DFT results

## Si28B6P4O75 model of BPSG with three B and two P for every 14 Si, reaction B-O + NH3 → B-NH2 + H-O of one molecule with one B-O bond, at one 1.38 Å bond picked for a low transition state, with the attacked B bonded to 3 O, and the leaving O to 1 B and 1 P at an angle of 140° to the bond, with the molecule beside it, before it reacts
r²SCAN+rVV10 results
remark: the glass is a bond-switching model
distance between the attacked B and the leaving O: 1.46 Å
distance from the molecule-derived N to the attacked B site: 1.66 Å
N–H distance (N from the molecule, H the transferred atom): 1.02 Å
O(leaving)–H(transferred) distance: 3.37 Å

## BSG oxide with a 4:15 B-to-Si atomic ratio (simulation cell Si30B8O72), reaction B-O + H2O → B-OH + H-O of one molecule with one B-O bond, prior to reaction, with the molecule alongside one representative 1.36 Å bond between the attacked B, bound to 3 O, and the leaving O, bridging 1 B and 1 Si at 125°
r²SCAN+rVV10 results
remark: the glass is a bond-switching model
distance between the attacked B and the leaving O: 1.40 Å
distance from the molecule-derived O to the attacked B site: 1.76 Å
O–H distance (O from the molecule, H the transferred atom): 0.98 Å
O(leaving)–H(transferred) distance: 2.52 Å